formula; system; functional; remark; result
interstitial O at the asymmetric 52.2° grain boundary (3 -4 0)/(2 -11 10) (Σ75) in fcc Ir; site ranked 94 of 132 from the most stable by a learned potential, 0.9 solute atoms per nm²; RPBE; "not checked against measurements; the solute changed the boundary's structure"; segregation energy, E_seg = E(segregated) − E(most stable site in bulk Ir) -0.74 eV
boron diffusion along the coincidence-site-lattice interface between iridium (111) and nitrogen-terminated TiN(111); 16:13 lattice match, 13.9° rotation, strains of 0.8% and 0.8% in TiN; RPBE; "the same calculation in r2SCAN missed its lab check; an idealized interface"; E_segr vs the solute in its ground-state site in bulk Ir (<0 = bound) -1.47 eV